YSb on Cd2SeTe(001); r²SCAN with HSE06 band edges (remark: this method failed a lab check: a barrier's change between two contacts on one III–V crystal; this method failed a lab check: a barrier's change between two nitrides or other such compounds on Si or Ge); barrier height Φ_Bn: -0.02 eV; barrier height Φ_Bp: 1.12 eV
zircon-type hafnium silicate (101) on cubic gallium nitride (110); r²SCAN+rVV10; W_sep: 1.70 J m⁻²; minimum distance across the interface d_min: 2.17 Å; interfacial dipole: -1.45 eV